Co1 Rh1 (Imma) | DFT (PBE) | density of states within about 0.4 eV of the Fermi energy 1.437 states/eV per atom | spin polarisation of the electronic states near the Fermi level -17.95 % | largest local spin magnetic moment μ_spin 1.751 Bohr magnetons
S2 Se2 Ta1 W1 (P3m1), biaxially strained by +0.5% in the (0001) plane | r2SCAN meta-GGA | density of states within about 0.4 eV of the Fermi energy 0.319 states/eV per atom
Cd2 Cu3 Mg1 O6 (P4mm), 3 GPa | DFT-LDA | density of states within about 0.4 eV of the Fermi energy 0.313 states/eV per atom
C8 Hf2 Ta3 V3 (Pm), biaxially strained by +2% in the (100) plane | DFT (PBE) | density of states within about 0.4 eV of the Fermi energy 0.479 states/eV per atom | mean in-plane stress σ∥ (positive = tensile) 11.46 GPa
Hf3ZrNb2N6 (P3m1), -3% biaxial strain in the (0001) plane | rSCAN | density of states within about 0.4 eV of the Fermi energy 0.311 states/eV per atom
As1 B6 N5 (Cm) | PBE+D3(BJ) | density of states within about 0.4 eV of the Fermi energy 0.116 states/eV per atom
Au1 In1 Sn1 (Amm2), under uniaxial strain of -1% in the [001] direction | DFT (PBEsol) | density of states within about 0.4 eV of the Fermi energy 0.373 states/eV per atom | total energy per atom referenced to zero strain 0.627 meV/atom | σ (uniaxial, tension positive) -0.519 GPa
Y2Bi2SbCl (P3m1) | DFT-LDA | density of states within about 0.4 eV of the Fermi energy 0.716 states/eV per atom